Computed values

Crystal & Symmetry & Case & Functional & Calculated band gap [eV] \\
\hline
Mo2RuIrO8 & Cmmm, orthorhombic & - & DFT (PBE) & 0.00 \\
Na2H2OSe & Pm, monoclinic & - & HSE06@PBE & 3.43 \\
BaRu2P2 & I4/mmm & on the lattice of BaRu2As2 & DFT (r2SCAN) & 0.00 \\
Sr3HfTi2O9 & P4/mmm, tetragonal & at a pressure of 7.5 GPa & DFT (PBEsol) & 1.87 \\